First-principles data

crystal; space group; system; method; result
YIrSn; Pnma; -; r²SCAN; "ε1 at 633 nm 2.5; ε2 at 633 nm 11"
K2Mg2Nb4O13; C2/m; -; r²SCAN; VB1–VB2 splitting 0.01 eV
Co2Mn3Fe(PO4)6; P1; -; r²SCAN+U; "density-of-states mass of conduction electrons 1.6 m0; Nc at 300 K 5.2e+19 per cm³; energy of the next same-spin conduction band above the lowest conduction band 0.38 eV; energy offset to the CBM of the other spin channel 0.37 eV; hole eff. mass 3.6 m0; hole DOS effective mass 2.7 m0"
Zr5Ru; P4/mmm; -; r²SCAN; "ε1 at 633 nm 1.3; ε2 at 633 nm 21"
AuAlSn; P4/nmm; -; r²SCAN; "unscreened Drude plasma frequency ħω_p 6.05 eV; minimum principal-axis bare plasma energy ħω_p,min 5.91 eV; first (lowest) plasmon energy 14.14 eV; localized surface plasmon resonance quality factor −ε1/ε2 at 633 nm 0.03; absorptance averaged over the solar spectrum in the opaque limit 33 %; T_lum (film thickness 10 nm) 12 %"
Bi2OS2; C2/m; -; r²SCAN+rVV10; "in-plane electron mass 1.2 m0; density-of-states mass of conduction electrons 1.1 m0; Nc at 300 K 2.7e+19 per cm³; E_CB2 − E_CB1 0.31 eV; hole eff. mass 2.3 m0; effective mass of holes within the layers 2.1 m0"
Na2HgSI2; Cmcm; -; r²SCAN+rVV10; "average QTAIM atomic volume of Na 10.2 Å3; average QTAIM atomic volume of Hg 25.9 Å3; average QTAIM atomic volume of S 33.3 Å3; average QTAIM atomic volume of I 54.3 Å3"
Sc4SnAsSe2; P2/m; -; r²SCAN; "average QTAIM atomic volume of Sc 11.7 Å3; average QTAIM atomic volume of Sn 35.0 Å3; average QTAIM atomic volume of As 31.2 Å3; average QTAIM atomic volume of Se 30.7 Å3"
Rb2YIO6; R-3m; -; r²SCAN; ΔEf -1.8 eV/atom
Ca2NiSn6; Amm2; tin-119 Mössbauer spectra; r²SCAN; mean IS (vs. CaSnO3 or SnO2) 2.14 mm/s
TiTaMo2; Fm-3m; -; r²SCAN; g(EF) 1.19 per eV per atom
Y2TaNi9; P4/mmm; -; r²SCAN; "shortest Ni–Ni distance 2.53 Å; closest Ta–Ni contact distance 2.53 Å; closest Y–Ni contact distance 2.65 Å"
CaHf2WO8; Cmmm; -; r²SCAN; "Ca-site Vzz 4.69 ×10²¹ V/m²; asymmetry parameter of the electric field gradient at Ca 0.88; unsigned quadrupole coupling constant (QCC) of Ca 4.63 MHz; highest NQR transition frequency for Ca 0.908 MHz; Hf-site Vzz 18.5 ×10²¹ V/m²; asymmetry parameter of the electric field gradient at Hf 0.49"
Ca6Mg2Ir; Fm-3m; -; r²SCAN; "Ir 5d electron count per atom (filled states) 9.0; occupied Ir 5d band center relative to the Fermi level -2.28 eV"
C4H20N4O6P2Zn; P2_1/c; -; r²SCAN+rVV10; ΔEf -0.7 eV/atom
Rb2MnU3O12; R-3m; -; r²SCAN+U; electron effective mass m* 5.60 m0